First-principles data

RPBE run on surface Hf vacancy on Al/Hf-terminated HfAl(111) (CrB structure), unreconstructed surface, lowest-energy termination (remark: the same calculation in r2SCAN missed its lab check on pure metals' adatoms; its lowest form is Al vacancy plus Al on Hf's site; a lower path may exist) finished: hopping barrier across [10-1] = 1.75 eV, total activation energy of diffusion (E_form + E_mig), direction perpendicular to [10-1], stoichiometric crystal at 300 °C = 2.50 eV, hopping barrier across [10-1] measured from the deepest metastable state on the hop path = 1.61 eV
harmonic transition-state theory on optB88-vdW//rev-vdW-DF2 run on HCO* dissociation to CO* + H* at the (111) surface of nickel (remark: the same calculation in rev-vdW-DF2 missed its lab check on barriers) finished: log10(kf/s⁻¹) at 200 °C = 10.9, log10(kf/s⁻¹) at 300 °C = 11.3, log10(kf/s⁻¹) at 400 °C = 11.6, log10 of the reverse reaction rate per site in s⁻¹ at unit coverages and 300 °C = -0.2
optB88-vdW//rev-vdW-DF2 run on reaction Rh(acac)3* → Rh(CH3C(O)CHC(CH2)O)(acac)2* + H* on Rh(111) precovered with 5.1 H per nm², 1.57 nm² cell, acac: acetylacetonate (remark: the same calculation in rev-vdW-DF2 missed its lab check on clean surfaces' barriers; any barrier to entering the layer is left out) finished: TS energy vs. gas-phase reactant = -1.88 eV
HSE06-D3(BJ)//r²SCAN+rVV10 run on Cu2O(100) with 5.6 bridging OH per nm² (a model of copper's native oxide), inhibitor layer of aniline (bound by aniline + OH* → C6H6N* + H2O), 1.43 nm² cell (remark: r2SCAN+rVV10 missed its lab check on layers' densities and losses) finished: differential reaction energy per molecule between coverages of 4.2 and 4.9 nm⁻² = 0.15 eV
LC-ωPBE run on trivalent silicon defect bonded to three oxygen atoms near the SiO2/Si(110) interface in model 2, 3.5 Å into the amorphous SiO2 from interface 1, total charge 0, reaction: Si• + H2 → Si-H + H (remark: one path at one site in one model; the same calculation in HSE06 missed its lab check) finished: EIS relative to neutral DB + H2(g) = 0.12 eV, ETS − E(DB⁰) − E(H2, gas) = 0.82 eV, EFS relative to neutral DB + H2(g) = 0.46 eV, ΔE of reaction, isolated reactants to isolated products = 0.39 eV
r²SCAN+rVV10 run on Mo_6 cluster on the clean TiN(100) surface, lowest-energy geometry found, no chemical reaction with the support (remark: this method missed its lab check; the program warned about an electronic state) finished: single-atom removal energy, referenced to an isolated adatom on the surface = 2.74 eV
optB88-vdW//r²SCAN+rVV10 run on (101)-oriented α-cristobalite SiO2 with single ≡Si–OH groups at a surface concentration of 4.9 nm⁻², MoCl5 adsorbed, 1.63 nm² supercell (remark: not checked against measurements; includes a surface proton's move) finished: non-dissociative adsorption energy (negative if bound) = -1.07 eV
scalar-relativistic MP2 run on two-atom system of uncharged Kr and Sn in free space, lowest-lying state found, measured from the free-atom dissociation limit (remark: not checked against measurements) finished: interaction energy at a separation of 0.4 Å = 5127.2 eV, interaction energy at a separation of 0.45 Å = 3613.2 eV, interaction energy at a separation of 0.5 Å = 2627.9 eV, interaction energy at a separation of 0.6 Å = 1504.8 eV, interaction energy at a separation of 0.7 Å = 912.4 eV, interaction energy at a separation of 0.8 Å = 557.4 eV
ωB97M-V//ωB97X-D3(BJ) run on gas-phase dissociation Et2O⁺ → CH3CH2OCH2 + CH3⁺, parent molecule: diethyl ether (remark: not checked against measurements) finished: dissociation energy D_0 = 4.06 eV
rev-vdW-DF2 run on F atom transfer from adsorbed Al(CH3)2ClF to the Al-terminated RuAl(100) surface, leaving Al(CH3)2Cl* finished: aluminum-fluorine distance in the activated complex (bond being broken) = 3.17 Å, abs(ν_imag) at the TS, rigid slab = 81 1/cm, net Bader charge on the adsorbate in the activated complex = -1.27 e, zero-point vibrational energy correction to the forward reaction barrier = -0.01 eV
RPBE on rescaled rev-vdW-DF2 geometries run on Ni/Si-terminated NiSi(111) with one Ni atom 4.0 Å below the surface replaced by B, cell edges b₀ < a₀ < c₀ (remark: the same calculation in rev-vdW-DF2 missed its lab check on pure metals) finished: substitutional formation energy E_f (μ_B from gaseous BH3 minus 3/2 H2, μ_Ni from ferromagnetic solid Ni) = 1.70 eV
detailed balance with unit sticking on optB88-vdW//rev-vdW-DF2 run on SiBrCl3 adspecies on the Si termination of tetragonal WSi2(112) (remark: the same calculation in rev-vdW-DF2 missed its lab check on binding energies) finished: desorption rate constant at 200 °C, log10(k/s⁻¹) = 11.2, desorption rate constant at 300 °C, log10(k/s⁻¹) = 12.0, desorption rate constant at 400 °C, log10(k/s⁻¹) = 12.6
ωB97X-D3(BJ) run on gaseous NbH2, name: niobium dihydride finished: vibrational wavenumber in the harmonic approximation (mode 1 out of 3, lowest first) = 606 1/cm, vibrational wavenumber in the harmonic approximation (mode 2 out of 3, lowest first) = 1717 1/cm, vibrational wavenumber in the harmonic approximation (mode 3 out of 3, lowest first) = 1720 1/cm
r²SCAN ΔSCF on r²SCAN+rVV10 geometries run on p(2×2) asymmetric-dimer reconstruction of clean Si(100), Sn atom (in Cl2Sn; bonded to 2 Cl, and to Si of the surface) of reacted SnCl4 (split into Cl2Sn (on Si) and 2 × Cl (on Si)), coverage 0.85 × 10¹⁴ cm⁻² (remark: not checked against measurements; other products may be lower) finished: Sn 3d5/2 BE shift, initial-state part (reference: Sn bonded to 4 Cl in gas-phase SnCl4) = -0.65 eV
r²SCAN with spin–orbit coupling run on YMgGa intermetallic [P-62m, hexagonal], r²SCAN geometry finished: ballistic-limit conductance per cross-sectional area, current crossing the (0001) plane = 0.101 ×10¹⁵ S/m², ballistic-limit conductance per cross-sectional area, current crossing the (10-10) plane = 0.0491 ×10¹⁵ S/m², ballistic-limit conductance per cross-sectional area, current crossing the (11-20) plane = 0.0480 ×10¹⁵ S/m², ballistic-limit conductance per cross-sectional area, current crossing the (10-11) plane = 0.0896 ×10¹⁵ S/m²
scalar-relativistic PBE0 run on an isolated pair of neutral Mn and Te atoms, lowest electronic state found, relative to the separate atoms (remark: not checked against measurements) finished: interaction energy at a separation of 0.7 Å = 637.5 eV, interaction energy at a separation of 0.8 Å = 397.3 eV, interaction energy at a separation of 0.9 Å = 257.0 eV, interaction energy at a separation of 1 Å = 167.7 eV, interaction energy at a separation of 1.1 Å = 108.5 eV, interaction energy at a separation of 1.2 Å = 70.87 eV